Computed values

At the transition-state theory on HSE06-D3(BJ)//r²SCAN+rVV10 level, tricarbonyl(trimethylenemethane)ruthenium adsorbed on a full inhibitor layer of butyltrihydroxysilane (bound by Si(nBu)(OH)3 → SiC4H11O3* + H*; 2.8 per nm²), less one molecule per cell, on methylated amorphous SiO<sub>2</sub> with 2.8 Si-CH<sub>3</sub>/nm² and 1.4 OH/nm² (model of SiOCH) (10 Pa gas pressure, 1.45 nm² cell) (remark: not checked against measurements; one patch of a glass that a learned potential made; the slab may have a lower form; with estimated vibrations) shows a log10 of the fractional coverage of physisorbed or chemisorbed intact molecules in equilibrium with the gas at 250 °C, not counting reactions of -6.7.

At the transition-state theory on rev-vdW-DF2//r²SCAN+rVV10 level, (2,4-dimethylpentadienyl)(ethylcyclopentadienyl)ruthenium adsorbed on a full inhibitor layer of acetic acid (bound by AcOH + NH2* → C2H3O2* + NH3; 4.3 per nm²) on amorphous Si<sub>3</sub>N<sub>4</sub> with 4.3×10¹⁴ cm⁻² NH<sub>2</sub> and 4.3×10¹⁴ cm⁻² NH (10 Pa gas pressure, 1.16 nm² cell) (remark: not checked against measurements; one patch of a glass that a learned potential made; the slab has a lower form; with estimated vibrations) shows a log10 of the fractional coverage of physisorbed or chemisorbed intact molecules in equilibrium with the gas at 250 °C, not counting reactions of -7.7.